When tetragonal Cs2AgCl7 (I4/mmm) is calculated with AM05 (remark: doubtful), the hole effective mass (harmonic mean over directions) is 1.079 m_0. When RbCdIrBr6 (P312) is calculated with HISS (remark: doubtful), the hole effective mass (harmonic mean over directions) is 2.575 m_0.